DFT results

Formula & Symmetry & System & Theory & Atomic volume [Å³/atom] \\
\hline
C1 Ni8 O1 & P4/mmm & FM & PBEsol & 10.1 \\
Ge1 Ni2 Si3 Zr2 & Pm & - & LAK & 15.8 \\
Nb1 O4 W1 & Cmmm & -1.6% uniaxial deformation along [100] & PBE & 11.5 \\
LuScO3 & P3m1 & - & LAK & 12.3 \\
AlB3N4 & Imm2 & at 6 GPa & PBE+D3(BJ) & 8.7 \\
La1 Lu1 O3 & P3m1 & - & MACE-MPA-0 (machine-learned potential) & 14.7 \\
C4 Hf3 Nb1 & Pm-3m & pressure: 16 GPa & PBE & 11.5 \\
Al5 Ta3 & P4/mmm & - & revTPSS & 16.1 \\